| Formula | Space group | Case | Method | Result | observed |
|---|---|---|---|---|---|
| MnPtSe$_4$ | - | 2D sheet | r²SCAN | total magnetic moment per atom 0.50 μ_B/atom | - |
| Ta$_2$VN$_3$ | #189 | (10$\bar{1}$1) face, slab thickness = 4.8 Å | GGA-PBEsol | γ$_{surf}$ 2.57 J/m^2 | - |
| Fe2PtNi | Pmmm | - | PET-OMat-S (machine-learned potential) | modulus of rigidity (Hill average) 84.34 GPa; VRH Young's modulus 218.4 GPa | - |
| B1 PbSe | - | germanium incorporated on the lead sublattice, 1 of 16 replaced | r2SCAN+rVV10 | computed largest spacing between adjacent energy levels near the Fermi level 0.595 eV; computed energy gap between occupied and unoccupied states 0.595 eV | undoped PbSe (halite, Fm-3m): band gap 0.27 eV |